fully passivated Si(100)-2×1 with one OH on each dimer atom along one side of the row and one H on each along the other, band of the Si-O stretch of OH bonded to Si (2 modes per cell) at the reacting site before the step O-H* + HfCl4 → O-HfCl3* + HCl, 1.2 nm² per periodic cell by DFT-PBEsol (remark: not checked against measurements) => IIR per cell (E ⊥ surface) 120 km/mol
α-cristobalite SiO2(101) surface with 4.9 single silanol groups per nm², band of the O-H stretch of OH bonded to Hf (one mode per cell) at the reacting site after the step Hf-O-H* + ZrCl4 → Hf-O-ZrCl3* + HCl (earlier: HfCl4 binds at O-H and loses Cl as HCl, then H2O replaces the grafted group's Cl with OH, releasing HCl (three times)), 1.6 nm² per periodic cell by r2SCAN+rVV10 (remark: not checked against measurements; the product may have lower forms) => IIR per cell (E ⊥ surface) 32 km/mol